First-principles data

Formula; Symmetry; System; Functional; Remark; Result
quartz (SiO2); P3221; complex of sulfur replacing oxygen and zirconium replacing silicon, charge +2, atom: S with 1 O at 1.78 Å, 1 Si at 2.15 Å and 1 Zr at 3.02 Å, part of the defect; PBEsol ΔSCF on r²SCAN geometries; "such values missed their lab check, which had only other elements; less sure, as charge may have moved towards the hole"; core-level S 2p binding-energy shift (relative to S on O's site at charge 0) 3.43 eV
Al(111) (clean surface); -; ordered monolayer of the carboxylic acid C9H18O2 (R-COOH → RCOO* + ½ H2, R = octyl), packing density 3.63 molecules/nm², 1 per supercell; optB88-vdW on rev-vdW-DF2 geometries; "not checked against measurements; a thicker slab binds a little more weakly"; reaction energy per molecule (from the uncoated surface and the gas, negative if favourable) -2.77 eV